Na2ZrCl6 (P-31m) | HSE06+D3 | volume 24.4 Å³/atom
triclinic B₂CuO₆Ta (P1̄, #2) | HSE06 hybrid DFT | volume 11.4 Å³/atom
Ce2Ir3Si5 (Ibam) | r2SCAN meta-GGA | volume 17.0 Å³/atom
tetragonal MgSnTe₄Tl₂ (I4̄2m, #121) | HSEsol | volume 31.6 Å³/atom